{"formula": "Cs2AgYCl6", "sg": "P4/mmm", "xc": "PET-MAD-S 1.6 (machine-learned potential)", "G_Hill [GPa]": 11.48, "modulus of elasticity (Hill average) [GPa]": 29.36, "C11 [GPa]": 62.38, "C12 [GPa]": 15.42, "C13 [GPa]": 7.23, "C33 [GPa]": 29.96}
{"formula": "Sc4Al3N7", "sg": "R-3m", "case": "R-3m order with 29% unlike pairs", "xc": "r2SCAN0", "computed Eg^dir [eV]": 3.745}
{"formula": "Zn2HfGeO6", "sg": "R3", "xc": "WC", "effective mass of electrons [m₀]": 0.30}
{"formula": "ZrSiC2", "sg": "P3m1", "xc": "DFT-r2SCAN", "effective mass of electrons [m₀]": 0.75}
{"formula": "SnSi2O6", "sg": "C2", "case": "+0.8% biaxial strain in the (001) plane", "xc": "DFT-PBEsol", "atomic volume [A^3/atom]": 14}
{"formula": "bct Sn", "sg": "I4/mmm", "case": "-2.4% uniaxial strain along [100]", "xc": "SCAN", "density of states within about 0.2 eV of the Fermi energy [states/eV per atom]": 0.512, "Fermi-surface average of vF [10⁵ m/s]": 15.85, "uniaxial normal stress (compression negative) [GPa]": -1.191}
{"formula": "TiO", "sg": "P4_2/mmc", "case": "at 10 GPa", "xc": "DFT-PBE", "remark": "doubtful", "density of states within about 0.2 eV of the Fermi energy [states/eV per atom]": 0.545}
{"formula": "rock-salt ZrN", "sg": "Fm-3m", "xc": "DFT (LDA)", "remark": "without LO-TO splitting", "maximum zone-center phonon frequency (no LO-TO splitting) [cm^-1]": 517}
{"formula": "HgCd3S3Se", "sg": "P3m1", "xc": "Stillinger-Weber (force field)", "lowest q = 0 optical phonon frequency ν_opt (minus sign if imaginary) [cm^-1]": 49.56}
{"formula": "ScZrC2", "sg": "R-3m", "xc": "DFT-PBEsol", "density of states within about 0.2 eV of the Fermi energy [states/eV per atom]": 0.466, "Fermi-surface average of vF [10⁵ m/s]": 5.726}
{"formula": "Ti2VCu3", "sg": "P3m1", "xc": "AM05", "atomic volume [A^3/atom]": 13}
{"formula": "NiAs-type CrSb", "sg": "P63/mmc", "case": "spins alternating (10-10) planes", "xc": "DFT-PBE", "density of states within about 0.4 eV of the Fermi energy [states/eV per atom]": 0.646, "largest local spin magnetic moment μ_spin [μB]": 3.020, "measured": "CrSb (B8_1 (NiAs type), P63/mmc): ordered moment = 2.7 μB (for Cr, given as 2S, below Neel point, neutron diffraction)"}
{"formula": "CdZnO2", "sg": "P4/mmm", "xc": "DFT (LDA)", "remark": "doubtful: it includes the strain energy of another functional's geometry", "ΔHf [eV per atom]": -1.1}
{"formula": "wurtzite SiGe", "sg": "P6_3mc", "case": "+3% biaxial strain in the (0001) plane, other dimensions held", "xc": "DFT-PBEsol", "average nearest-neighbor distance [Å]": 2.432, "shortest Ge nearest-neighbour distance [Å]": 2.432, "distance from germanium to the furthest atom in its first coordination sphere [Å]": 2.448}
{"formula": "Mg4PbSiO8", "sg": "F-43m", "xc": "optB88-vdW", "remark": "without LO-TO splitting", "maximum zone-center phonon frequency (no LO-TO splitting) [cm^-1]": 712}
{"formula": "Sb3As", "sg": "R-3m", "case": "-1.5% biaxial strain in the (0001) plane", "xc": "DFT-PBE", "atomic volume [A^3/atom]": 29}
{"formula": "ZrPtS2Se2", "case": "sheet, +4.5% uniaxial strain along a shortest lattice vector, other dimensions held", "xc": "DFT-PBEsol", "remark": "doubtful", "ionization energy [eV]": 5.9}
{"formula": "Ba2ZnB6O12", "sg": "R-3", "xc": "HSE06@PBE", "computed E_gap [eV]": 6.6}
{"formula": "KCuNbN2", "sg": "P-4m2", "xc": "PET-OMat-S (machine-learned potential)", "G_Hill [GPa]": 20.16, "modulus of elasticity (Hill average) [GPa]": 53.86, "C11 [GPa]": 110.5, "C12 [GPa]": 68.81, "C13 [GPa]": 19.53, "C33 [GPa]": 79.81}
{"formula": "ScBiO2S", "sg": "I4mm", "xc": "DFT-PBEsol", "computed E_gap [eV]": 1.7}
{"formula": "Sn4SSeTe6", "sg": "P3m1", "xc": "rev-vdW-DF2", "atomic volume [A^3/atom]": 30}
{"formula": "TaMo2ReS8", "sg": "Pmm2", "case": "+2% biaxial strain in the (010) plane", "xc": "PBE+D3(BJ)", "distance from sulfur to the furthest atom in its first coordination sphere [Å]": 2.460, "relative change in the (010) interplanar spacing [%]": -0.676}
{"formula": "Sr2NiWO6", "sg": "P4/mcc", "xc": "DFT (LDA)", "remark": "not the ground state", "net magnetization [Bohr magnetons per atom]": 0.1}
{"formula": "C3Si", "sg": "P-4m2", "case": "-2% biaxial strain in the (001) plane", "xc": "rSCAN", "strain energy Es [meV/atom]": 13.46, "average in-plane stress (tensile positive) [GPa]": -13.86}